{"compound": "Ba3La3As2PSe3", "space_group": "Cm, No. 8", "method": "B3PW91", "volume per atom [Å³/atom]": 33}